Task: estimate the r2SCAN result for a Ga atom (neighbours O at 1.88, 1.93, 1.97, 2.02 and 2.24 Å; nearest metal Ga at 2.70 Å; 3.68 Å from the defect) at an O vacancy (charge +2; the missing O was bonded to 3 Ga; nearest metals Ga at 1.7 Å, Ga at 2.0 Å, Ga at 2.8 Å, Ga at 3.3 Å and Ga at 3.3 Å) in a-Ga₂O₃ (remark: not checked against measurements; a learned potential made the glass; includes a lasting rearrangement of the glass; without the cell's charged background, about 0.2 eV higher per unit of positive charge; with the core hole its sign may differ).
Answer: Ga 1s binding energy shift in the initial-state approximation, relative to the Ga mean in the pristine film 0.79 eV and Ga 1s binding energy shift in the initial-state approximation, relative to the same atom without the defect 0.68 eV

Task: estimate the r2SCAN result for a Ga atom (bonded to 4 O; 2.84 Å from the defect) at interstitial H (charge -1; as H on metal; nearest metals Ga at 1.6 Å, Zn at 1.8 Å, Ga at 2.8 Å, Ga at 2.9 Å and Ga at 3.0 Å) in amorphous In-Ga-Zn-O (In:Ga:Zn = 1:4:1) (remark: not checked against measurements; a learned potential made the glass; usually not the lowest form at this charge; without the cell's charged background, about 0.2 eV higher per unit of positive charge; with the core hole its sign may differ).
Answer: Ga 1s binding energy shift in the initial-state approximation, relative to the Ga mean in the pristine film 0.03 eV and Ga 1s binding energy shift in the initial-state approximation, relative to the same atom without the defect -0.03 eV

Task: estimate the r2SCAN result for a Ga atom (bonded to 5 O; 3.39 Å from the defect) at interstitial H (charge -1; as a hydroxyl; nearest metals Ga at 2.3 Å, Ga at 2.6 Å, In at 2.7 Å, Ga at 2.8 Å and Ga at 3.1 Å) in amorphous In-Ga-O with In:Ga = 1:5 (remark: not checked against measurements; a learned potential made the glass; metals trap two of the electrons, and in HSE06 such forms are almost never as stable as charge +1; without the cell's charged background, about 0.2 eV higher per unit of positive charge; with the core hole its sign may differ).
Answer: Ga 1s binding energy shift in the initial-state approximation, relative to the Ga mean in the pristine film 0.09 eV and Ga 1s binding energy shift in the initial-state approximation, relative to the same atom without the defect 0.19 eV

Q: What does r2SCAN give for a Ga atom (neighbours O at 1.90, 1.97, 2.00, 2.00, 2.03 and 2.03 Å; nearest metal In at 2.87 Å) in amorphous In-Ga-O with In:Ga = 2:1 (defect-free quenched configuration #3) (remark: not checked against measurements; a learned potential made the glass)?
A: The Ga 1s binding energy shift in the initial-state approximation, relative to the Ga mean in the pristine film is -0.70 eV.